1. dissociation of adsorbed HCl into adsorbed Cl and H on Rh(111) with 7.9 preadsorbed CO per nm², surface cell area 1.01 nm²: harmonic transition-state theory on RPBE//rev-vdW-DF2 (remark: the reactant is unbound in this method, so this means little) lg(k_fwd/s⁻¹) at 200 °C 11.5, lg(k_fwd/s⁻¹) at 300 °C 11.8, lg(k_fwd/s⁻¹) at 400 °C 12.0
2. amorphous phase of GeO2, reaction Ge-O + H2 → Ge-H + H-O of one molecule with one Ge-O bond, single site chosen for a low-energy TS and product: bond length 1.77 Å, Ge under attack bound to 4 O, departing O bound to 2 Ge with a bond angle of 114°: PBE0-D3(BJ) on r²SCAN+rVV10 geometries (remark: a learned potential made the glass; reducing the cations instead may be far more favourable) calculated HOMO–LUMO gap of the transition-state cell at Γ 5.05 eV, calculated band gap Eg of the simulation cell (Γ point, product) 5.47 eV
3. antipolar orthorhombic (Pbca) Hf0.5Zr0.5O2 with Ti on 9.38% of the cation sites, stress-free, one quasi-random Zr15Hf14Ti3O64 cell: r²SCAN+rVV10 volume per cation site 32.76 Å^3
4. a-HfO2 with an OH site density of 6.7 sites/nm², inhibitor layer of (diethylamino)trimethylsilane (bound by SiMe3(NEt2) + H* → SiC3H9* + C4H11N), 1.19 nm² supercell: HSE06-D3(BJ)//r²SCAN+rVV10 (remark: r2SCAN+rVV10 missed its lab check on layers' densities and losses; one patch of a glass that a learned potential made) saturation coverage, until sites run out or further molecules gain over 0.5 eV less than the first 3.3 molecules per nm²
5. W-site Be in amorphous W2N, mean of the per-site values: DFT-r2SCAN (remark: not checked against measurements; a learned potential made the glass; some hops end in hardly any well; sites were chosen for an easy hop of the host's atom) energy barrier for hopping into an adjacent W vacancy 0.89 eV
6. amorphous In-Ga-O with In:Ga = 3:1, In atom (bonded to 4 O at 2.06 to 2.13 Å), pristine, quenched model 1: DFT-r2SCAN (remark: such values missed their lab check, which had only other elements; a learned potential made the glass) quadrupole coupling constant C_Q of ¹¹⁵In -185 MHz, ηQ 0.73
7. gaseous phosphorus pentafluoride (PF5), F atom (bonded to P; F-P 1.58 Å; one of 2 alike), free molecule: RPBE ΔSCF on r²SCAN+rVV10 geometries F 1s CEBE (vs. vacuum, calibrated to one measured line) 693.91 eV, F 1s BE shift (reference: F attached to H in HF vapor) -0.40 eV
8. Co diffusion along the Σ5(210)[001] symmetric tilt GB in bcc Nb: DFT-PBEsol (remark: the same calculation in r2SCAN missed its lab check) Q ∥ [001] (incl. any defect formation) 1.26 eV
9. a-SiO2 terminated by OH at an areal density of 4.1 nm⁻², band of the antisymmetric Si-O stretch of O bonded to two Si (one mode per cell) at the reacting site after the step O-SiHCl2* + H2O → O-SiHCl(OH)* + HCl (earlier: SiHCl3 binds at O-H and loses Cl as HCl), cell area 1.5 nm²: r²SCAN+rVV10 (remark: one small patch, and a learned potential made the glass; the product may have lower forms) average length of the stretching bonds 1.619 Å, Cartesian harmonic force constant k coupling the two atoms along their bond 26.5 eV/Å², contribution of the assigned motion to the band 76 %
10. solution-phase reaction H3PO4 + Hf(OH)3(OHfF(OH)2) = P(O)(OH)2(OHfF(OH)2) + Hf(OH)4 (forward direction, solvent: water), 1 molar in pure water, molecules treated as undissociated, explicit solvent omitted: ωB97M-V/SMD//B3LYP-D4 (remark: checked against only a few measurements) ΔG_rxn at 25 °C -14.9 kJ mol⁻¹, reaction energy (electronic, no ZPE or thermal corrections) -9.1 kJ mol⁻¹
11. step in which adsorbed MoF6 and adsorbed SiI3 react to give adsorbed MoF5 and adsorbed SiFI3 on Si-terminated tetragonal MoSi2(112): optB88-vdW//rev-vdW-DF2 (remark: the same calculation in rev-vdW-DF2 missed its lab check; only an estimate, as no saddle converged; further bonds break past the saddle) transition-state energy relative to the separately adsorbed reactants 1.27 eV
12. InGaZnO4 (amorphous), O atom (neighbours Zn at 1.89 Å (which has 4 O), In at 2.14 Å (6 O), Zn at 2.20 Å (5 O), In at 2.21 Å (6 O)), quenched sample no. 3, free of defects, convolved with a 1 eV broadening function, energies calibrated on the observed peak of ZnO: LAK with a full core hole on r²SCAN geometries (remark: such values missed their lab check; a learned potential made the glass) O K-edge onset energy (σ = 0.25 Mb) 531.69 eV, center of gravity of the O K-edge absorption from 528 to 548 eV 538.33 eV, energy position of peak 1 of 4 in the O K-edge X-ray absorption near-edge structure 533.9 eV, energy of the 2nd of 4 peaks in the O K-edge XANES 536.4 eV, O K-edge XANES peak position (peak 3 of 4) 538.2 eV, oxygen K-edge absorption peak energy (4th of 4 peaks) 540.8 eV
13. uncovered (0001) face of ruthenium, Sn atom (bonded to 4 N, and to 2 Ru of the surface) of intact adsorbed Sn(NMe2)4, adsorbed at an areal density of 0.99/nm²: r²SCAN on r²SCAN+rVV10 geometries (remark: partly dissociated, with a bond stretched by over 18%; at best metastable, as a reacted form is lower) Sn Bader charge (ground state) 1.57 e, Q_Bader of Sn (final state, incl. core-hole charge) 1.65 e, number of electrons gained by the adsorbate on core-hole formation from Bader analysis, which overestimates the charge transfer 0.89
14. bare TiN(100), bis(ethylcyclopentadienyl)ruthenium adsorbed on a full inhibitor layer of benzotriazole (bound by benzotriazole → C6H4N3* + ½ H2; 5.0 per nm²), 1.78 nm² cell: rev-vdW-DF2//r²SCAN+rVV10 (remark: not checked against measurements) adsorption energy for molecular (undissociated) adsorption, negative if favourable -0.63 eV
15. electron-induced loss of a singly charged bromine cation from gas-phase PbBr3 leaving neutral PbBr2 and 2 free electrons: ωB97M-V//ωB97X-D3(BJ) (remark: not checked against measurements) thermodynamic energy threshold E_thr at 0 K 12.48 eV
16. gallium mononitride (GaN), (N_i + B_Ga) complex, charge 0, spin 1/2, about Cs symmetry, nucleus: Ga with 4 N at 1.91 to 2.01 Å, 2.41 Å from the atom with the most spin, mean of 2 alike: DD-PBE0 on HSE06 geometries ⁶⁹Ga quadrupolar coupling constant CQ 34.7 MHz, Voronoi atomic spin population ρ 0.018 electrons
17. bare Si(100), with buckled dimers (p(2×2)), surface Si atom (bonded to 3 Si, and to O of the adsorbate; 0.3 Å below the adsorbate-free surface's top heavy atom) beside reacted MoOCl4 (split into Cl2MoO (on Si) and 2 × Cl (on Si)), coverage 0.85 per nm²: PBEsol ΔSCF on r²SCAN+rVV10 geometries (remark: its lab check passed, but had no case like this; other products may be lower) Si 2p3/2 XPS binding energy referred to the vacuum level of the surface before adsorption and calibrated to a single measured peak 105.48 eV, Si 2p3/2 BE shift from the substrate signal 1.14 eV
18. gas-phase dissociative electron attachment e⁻ + iPrOH → OiPr + H⁻, parent molecule: isopropanol: PBE0-D3(BJ)//ωB97X-D3(BJ) (remark: not checked against measurements) thermodynamic energy threshold E_thr at 0 K 3.68 eV
19. amorphous 2:1:2 indium-gallium-zinc oxide, O atom (bonded to 2 In and 2 Zn at 1.92 to 2.26 Å), pristine, quenched model 2: DFT-r2SCAN (remark: such values missed their lab check; a learned potential made the glass) ¹⁷O quadrupole coupling constant (C_Q) 1.11 MHz, ηQ 0.47
20. on Mo(110), the step SiH3OC(CH3)(CHC(CH3)(O))(a) → acac(a) + SiH3(a), acac: acetylacetonate: harmonic transition-state theory on RPBE//rev-vdW-DF2 (remark: it probably has a faster way to split) log10(k_rev/s⁻¹) at 300 °C, per site at unit coverages 3.8, log10 of the reactive sticking coefficient at 300 °C 0.0
21. In_5/hydroxylated α-Al2O3(0001) with 15.3 μ-OH per nm², minimum-energy configuration found, non-reacted with the surface: r²SCAN+rVV10 (remark: this method missed its lab check) energy gain per atom on clustering of isolated adatoms (positive if clustering is favorable) 0.76 eV, energy cost of splitting off one atom as an isolated adatom 0.92 eV, cluster binding energy per atom with respect to atoms in vacuum (> 0 if bound) 1.75 eV, ΔE of fission into supported clusters of size 3 and 2 1.67 eV
22. F occupying the oxygen site in amorphous 4:2:3 In-Ga-Zn oxide, O site with d(O–Ga) = 1.80 Å, d(O–Zn) = 1.89 Å, d(O–In) = 2.14 Å in the defect-free cell: DFT-HSE06 (remark: a learned potential made the glass; not checked against measurements; one site in one model) ΔE for filling V_O with ½F2 (q = 0 → +1, EF = E_CBM, negative if favorable) -4.08 eV, ΔE for filling V_O with ½F2 (q = +2 → +1, EF = E_CBM, negative if favorable) -4.19 eV
23. 4H-carborundum, point defect Fe_i, 4H polytype, charge 0, spin 1, about C3v symmetry, nucleus: Si with 4 C at 1.85 to 2.05 Å and 1 Fe at 2.21 Å, 2.21 Å from the atom with the most spin, mean of 3 alike: DD-PBE0 on HSE06 geometries Voronoi atomic spin population ρ 0.012 electrons
24. an N dangling bond (backed by three Si) near the interface of Si3N4 on Si(111), 5.1 Å into the amorphous Si3N4 from interface 1, Fermi level at the VBM of Si, against H2 molecules: DFT-HSE06 (remark: one site in one model; not checked against measurements) formation energy of the charge state -1 defect from the hydrogen-passivated site 1.20 eV
25. amorphous In-Zn-O with In:Zn = 1:5, 78 O atoms, pristine, quenched model 1: DFT-r2SCAN (remark: not checked against measurements; a learned potential made the glass) initial-state σ(ΔEB) of O 1s across atoms 0.31 eV, lowest O 1s binding energy relative to the mean over O atoms (initial state) -0.75 eV, initial-state EB,max − ⟨EB⟩ for the O 1s level of these atoms 1.00 eV
26. amorphous In-Zn oxide (In:Zn = 1:1), In atom (neighbours O at 2.09, 2.12, 2.19, 2.28 and 2.32 Å; nearest metal Zn at 2.91 Å; 2.0 Å from the defect) at an O vacancy (charge +1; the missing O was bonded to 2 In and 1 Zn; nearest metals In at 1.9 Å, In at 2.0 Å, Zn at 2.1 Å, Zn at 3.4 Å and Zn at 3.4 Å): LAK on r²SCAN geometries (remark: not checked against measurements; a learned potential made the glass; it may ionize in a larger cell; the isotropic part lacks core polarization; this form is never the stable one in HSE06) isotropic hyperfine constant A_iso of ¹¹⁵In 529 MHz, ¹¹⁵In A-tensor principal value (smallest by absolute value) 499 MHz, ¹¹⁵In A-tensor principal value (middle by absolute value) 504 MHz, principal value of A(¹¹⁵In) with the largest magnitude 584 MHz
27. amorphous 1:3:2 indium-gallium-zinc oxide, O atom (bonded to 3 Ga; 2.73 Å from the defect) at an O vacancy holding one H (charge -1; as H on metal; the missing O was bonded to 1 In, 1 Ga and 1 Zn; nearest metals Zn at 1.8 Å, In at 2.3 Å, Ga at 2.8 Å, Zn at 3.2 Å and Ga at 3.5 Å): HSE06 on r²SCAN geometries (remark: such values missed their lab check; a learned potential made the glass; metals trap two of the electrons, and in HSE06 such forms are almost never as stable as charge +1; includes a lasting rearrangement of the glass) ¹⁷O quadrupole coupling constant (C_Q) 6.05 MHz
28. amorphous 3:1:2 indium-gallium-zinc oxide, O atom (bonded to 1 In, 1 Ga and 2 Zn; 3.76 Å from the defect) at interstitial H (charge +1; as a hydroxyl; nearest metals Zn at 2.3 Å, Zn at 2.3 Å, In at 2.6 Å, In at 2.9 Å and In at 3.0 Å): DFT-r2SCAN (remark: such values missed their lab check; a learned potential made the glass) ¹⁷O quadrupole coupling constant (C_Q) 3.75 MHz, ηQ 0.67
29. amorphous Ga-Zn-O with Ga:Zn = 1:5, O atom (bonded to 1 Ga and 3 Zn at 1.90 to 2.03 Å), pristine, quenched model 2: r²SCAN with semicore states (remark: such values missed their lab check; a learned potential made the glass) ¹⁷O quadrupole coupling constant (C_Q) -2.89 MHz
30. amorphous 2:3:1 indium-gallium-zinc oxide, O atom (bonded to 2 Ga and 1 Zn; 3.07 Å from the defect) (the lower in shift of 2 such) at an O vacancy holding one H (charge +1; as H on metal; the missing O was bonded to 1 In and 2 Ga; nearest metals Ga at 1.8 Å, In at 2.2 Å, Ga at 2.9 Å, Ga at 3.4 Å and Ga at 3.6 Å): DFT-r2SCAN (remark: not checked against measurements; a learned potential made the glass; includes a lasting rearrangement of the glass; without the cell's charged background, about 0.2 eV higher per unit of positive charge; with the core hole its sign may differ) O 1s XPS binding energy shift (initial-state approximation) referenced to the mean of all O sites in the defect-free film -0.42 eV, initial-state O 1s core-level binding energy shift relative to the same atom in the defect-free structure -0.06 eV
31. reactant complex of the gas-phase abstraction Si(CH3)3(N(CH3)2) + OH → Si(CH2)(CH3)2(N(CH3)2) + H2O, spin-1/2 state: ωB97M-V//ωB97X-D3(BJ) (remark: not checked against measurements) ΔH_298 with respect to the isolated reactants -33.4 kJ mol⁻¹
32. amorphous In-Ga-Zn oxide (In:Ga:Zn = 1:1:2), Zn atom (bonded to 4 O; 3.39 Å from the defect) at an O vacancy holding one H (charge +1; as H on metal; the missing O was bonded to 1 In, 1 Ga and 2 Zn; nearest metals Zn at 1.6 Å, In at 2.0 Å, Ga at 2.5 Å, Zn at 3.1 Å and Zn at 3.3 Å): DFT-r2SCAN (remark: not checked against measurements; a learned potential made the glass; includes a lasting rearrangement of the glass; without the cell's charged background, about 0.2 eV higher per unit of positive charge; with the core hole its sign may differ) Zn 1s XPS binding energy shift (initial-state approximation) referenced to the mean of all Zn sites in the defect-free film 0.38 eV, initial-state Zn 1s core-level binding energy shift relative to the same atom in the defect-free structure 0.22 eV